Crystal; Space group; System; Functional; Remark; Static k value
cubic CaZnGa4O8; F-43m; -; DFT (PBEsol); -; 11.8
rhombohedral MgAgCl3; R-3; -; r2SCAN meta-GGA; -; 8.1
orthorhombic MgLaNO; Pmc21; -; DFT (PBEsol); doubtful; 16.2
rhombohedral Li3MoO3F3; R3; (0001)-plane biaxial strain: +2%; DFT (PBEsol); -; 11.8